Compound; Space group; System; Theory; Remark; Electron effective mass [mₑ]
Cs3KAg2Bi2; Pm; -; DFT-PBEsol; -; 0.18
spinel CaCr2O4; -; -; DFT-PBEsol; -; 1.01
W3MoSe6Te2; Pm; -; DFT-PBE; -; 0.65
BiSbSeTe2; C2/m; two-dimensional structure, 3 layers thick; PBE+D3(BJ); -; 0.08
Sn4Se5S3; Cm; two-dimensional structure, layer count 1; r²SCAN+D3(BJ)-ATM; doubtful; 0.33
Al2In4P2As3Sb; P1; -; DFT-PBEsol; doubtful: the gap is so narrow that the bands may be inverted; 0.05
WMoTe4; C2/m; -; rev-vdW-DF2; doubtful; 0.47
YScInN3; I4mm; -; DFT-PBE; doubtful; 0.31
SnGeSSe; Pmc21; two-dimensional structure, 3 layers thick; rev-vdW-DF2; -; 0.48
MgZn3Te4; P-43m; -; RPBE; -; 0.11
2H-WSSe; P63mc; two-dimensional structure, 2 layers thick; GLLB-SC; doubtful; 0.62
Al3PAs2; Cm; -; DFT-PBE; doubtful; 0.33
HfZrSiGeO8; I-4; -; DFT-PBE; -; 1.67
Sb2O2BrI; P4mm; -; GLLB-SC; -; 0.38
Cd2ZnCl6; C2/m; -; DFT (LDA); -; 0.78
Rb4Ca3CdCl12; Im-3m; -; RPBE; -; 0.55
Al4As3P; P-43m; -; DFT-PBEsol; -; 0.30
CsRbCl2; P4/mmm; -; PBE+D3(BJ); -; 0.42
Y2AlGaO6; R-3; -; revPBE; -; 0.54
BaSrZrTiO6; Pmm2; -; DFT-PBEsol; -; 0.61
Sb4Se3Te3; P2/m; sheet, 1 layer; rev-vdW-DF2; doubtful: the gap is so narrow that the bands may be inverted; 0.11
Zr2TiSi3O12; P2; -; DFT (LDA); -; 1.90
Hf2SSe3; Pm; -; r²SCAN+D3(BJ); -; 0.50
δ-GaSe; -; two-dimensional structure, 3 layers thick; PBE+D3(BJ); -; 0.13
SnPb2SiO8; P2; -; LAK; -; 0.16
WMo3O12; Cm; two-dimensional structure, layer count 1; DFT (LDA); -; 0.42
W2Se3Te; C2/m; two-dimensional structure, layer count 1; DFT-PBE; -; 0.40
MgSn5O6; Pm; -; PBE+D3(BJ); -; 0.39
InGa2P2As; Imm2; -; DFT-PBE; -; 0.04
CdHgGa2Al2Te8; C2; -; DFT (LDA); doubtful; 0.13
MgZnBr4; C2/m; -; PBEsol+D3(BJ); -; 0.32
Mg2SnZn3S3Se3; P31m; -; PBE+D3(BJ); -; 0.49